{"formula": "YB6", "sg": "Pm-3m", "xc": "vdW-DF-cx", "electronic density of states near the Fermi level (within about 0.2 eV) [states/eV per atom]": 0.122}